DFT results

Formula  Symmetry  System  Theory  avg. distance from Sn to its 4 NNs [Å]
GeO₄Sn  P2₁/m, #11  -  GGA-PBEsol  2.014
GeSi₂Sn  Pmm2, #25  1/1 superlattice  GGA-PBEsol  2.615